Simulation summary

| crystal | case | functional | remark | log10 of the forward rate constant in s⁻¹ at 200 °C | log10 of the forward rate constant in s⁻¹ at 300 °C | log10 of the forward rate constant in s⁻¹ at 400 °C |
|---|---|---|---|---|---|---|
| RhCl(CO)* → RhCl* + CO* on Rh(211) precovered with 15.0 O atoms/nm² | 1.07 nm² cell | harmonic transition-state theory on RPBE//rev-vdW-DF2 | the surface itself rearranges; the layer rearranges into a higher form than its reference, and a lower one may exist; the search may have missed a lower arrangement of the layer | -9.8 | -5.6 | -2.6 |
| the reaction HCHO* → HCO* + H* on Ru(0001) precovered with 0.6 cymene per nm² | 1.59 nm² cell, cymene: p-cymene | harmonic transition-state theory on optB88-vdW//rev-vdW-DF2 | the same calculation in rev-vdW-DF2 missed its lab check on clean surfaces' barriers | 12.4 | 12.6 | 12.7 |
| reaction Ir(C2H4)2(acac)* → Ir(CH3C(O)CC(CH3)O)(C2H4)2* + H* on Ir(111) precovered with 5.0 C2H5 per nm² | 1.61 nm² cell, acac: acetylacetonate | harmonic transition-state theory on rev-vdW-DF2 | this method missed its lab check on clean surfaces' barriers; the barrier may be far too high, as the top wasn't joined to the reactant; no saddle, as the path falls straight to the products; may be too fast, as any rise to the separated fragments isn't counted | -15.1 | -10.8 | -7.7 |
| bond-breaking step MoBr4* → MoBr3* + bromine adatom on molybdenum (110) with a preadsorbed CO density of 10.7 nm⁻² | 1.12 nm² cell | harmonic transition-state theory on r2SCAN+rVV10//rev-vdW-DF2 | the same calculation in rev-vdW-DF2 missed its lab check on clean surfaces' barriers; it may split as it lands; a ligand has nearly left the adsorbed molecule; may be too fast, as any rise to the separated fragments isn't counted | 8.0 | 8.7 | 9.3 |